RPBE//r2SCAN+rVV10 run on hydrogen-passivated silicon (110) surface outside the reaction site, reaction AsH3(g) → AsH2* + H* (dissociative adsorption) at two bonded surface atoms (bare Si and bare Si), 1.25 nm² cell (remark: not checked against measurements) finished: adsorption energy before reaction (negative if bound) = -0.19 eV, reaction energy (from the separated reactants to the product) = -1.83 eV
r2SCAN+rVV10 run on 2×1-reconstructed Si0.5Ge0.5(100) surface, one H per dimer atom, etch step (*Ge)2GeF2 + HF(g) → (*Ge)GeF3 + *GeH (HF breaking the Ge-Ge back bond; once the site has reacted with 1 HF), 1.22 nm² cell (remark: not checked against measurements; one random arrangement of the alloy) finished: adsorption energy before reaction (negative if bound) = -0.47 eV, reaction energy (from the separated reactants to the product) = -0.16 eV
r2SCAN+rVV10 run on H-capped GaP(001)-2×2, reaction PH3(g) + H* → PH2* + H2(g) (exchange with a surface group; the molecule's H atom bonds to the surface group's H atom, and the rest of the molecule stays on the surface) at a surface P atom, one H on each dimer, 1.18 nm² cell (remark: not checked against measurements) finished: adsorption energy before reaction (negative if bound) = -0.31 eV, reaction energy (from the separated reactants to the separated products) = 0.39 eV, reaction energy (from the separated reactants to the adsorbed products, before desorption) = 0.35 eV, desorption energy of the gaseous product = 0.04 eV
RPBE//r2SCAN+rVV10 run on biaxially strained (−3.0%) clean Ge(001)-(2×1), reaction Si2H6(g) → Si2H5* + H* (dissociative adsorption) at the two atoms of one dimer (bare Ge and bare Ge), 2.41 nm² cell (remark: not checked against measurements) finished: adsorption energy before reaction (negative if bound) = 0.47 eV, reaction energy (from the separated reactants to the product) = -0.64 eV